First-principles data

Task: estimate the TASK result for Ba2TlNbO6 (space group R-3) (-0.8% uniaxial strain along [0001]).
Answer: computed VBM–CBM gap 3.0 eV

Task: estimate the BEEF-vdW result for vanadium oxide (V₂O₅) (space group Pnma, no. 62).
Answer: computed VBM–CBM gap 2.0 eV
Experiment gives V2O5 (Pmmn) a band gap of 2.34 eV.

Q: What does SevenNet-l3i5 (machine-learned potential) give for molybdenum tungsten indium oxide (Mo₂WIn₃O₁₂) (space group C2/m, no. 12)?
A: The isotropic shear modulus μ (Hill approximation) is 62.38 GPa, the Hill-averaged Young's modulus is 167.0 GPa, the isotropic Poisson ratio (VRH) is 0.338, the vL (polycrystal) is 6.206 km s⁻¹, the S-wave velocity of the polycrystalline material is 3.067 km s⁻¹ and the Debye temperature from elastic constants is 439.5 K.

Q: What does PET-OMat-S (machine-learned potential) give for the Hf-Ti-Ru compound HfTiRu₃ (space group P4mm, no. 99) (remark: without LO-TO splitting)?
A: The highest-frequency Γ mode without LO–TO splitting is 242 1/cm.